DFT results

Formula & Space group & System & Method & Remark & Result \\
\hline
GaAl7N8 & Cm & Cr on Al's site, an ordered alloy, on the 4b site with 4 N neighbours at a mean 1.89 Å & DFT-r2SCAN & - & shortest Cr–N bond length, q = -1 2.03 Å; displacement of Cr from the lattice site in charge state -1 0.08 Å; shortest Cr–N bond length, q = -2 2.09 Å; displacement of Cr from the lattice site in charge state -2 0.14 Å \\
h-BN & P63/mmc & Cr on B's site & DD-RSH-CAM & - & shortest Cr–N bond length, q = -2 1.96 Å; displacement of Cr from the lattice site in charge state -2 1.19 Å \\
wurtzite GaN & - & Cr$_\text{Ga}$ defect & DD-RSH-CAM & - & shortest Cr–N bond length, q = +1 1.86 Å; displacement of Cr from the lattice site in charge state +1 0.02 Å; shortest Cr–N bond length, q = 0 1.95 Å; displacement of Cr from the lattice site in charge state 0 0.06 Å; shortest Cr–N bond length, q = -1 2.06 Å; displacement of Cr from the lattice site in charge state -1 0.02 Å \\
α-Si3N4 & P31c & Cr on Si's site, on the 6c site with 4 N neighbours at a mean 1.74 Å & DFT-r2SCAN & - & shortest Cr–N bond length, q = -2 1.97 Å; displacement of Cr from the lattice site in charge state -2 0.11 Å \\
orthorhombic Ta$_{3}$N$_{5}$ & - & Cr$_\text{Ta}$ defect, on the 8f site with 6 N neighbours at a mean 2.09 Å & DFT-r2SCAN & - & shortest Cr–N bond length, q = +1 1.66 Å; displacement of Cr from the lattice site in charge state +1 0.19 Å; shortest Cr–N bond length, q = -2 2.01 Å; displacement of Cr from the lattice site in charge state -2 0.08 Å \\
ordered Sc$_{0.125}$Al$_{0.875}$N & Cm, No. 8 & Cr$_\text{Al}$ defect, an ordered alloy, on the 2a site with 4 N neighbours at a mean 1.91 Å & DFT-r2SCAN & - & shortest Cr–N bond length, q = 0 1.95 Å; displacement of Cr from the lattice site in charge state 0 0.12 Å; shortest Cr–N bond length, q = -1 2.06 Å; displacement of Cr from the lattice site in charge state -1 0.09 Å; shortest Cr–N bond length, q = -2 2.12 Å; displacement of Cr from the lattice site in charge state -2 0.15 Å \\
w-InN & - & Cr$_\text{i}$ defect & DD-RSH-CAM & this charge state isn't settled & shortest Cr–N bond length, q = +3 1.95 Å; shortest Cr–N bond length, q = +2 2.06 Å \\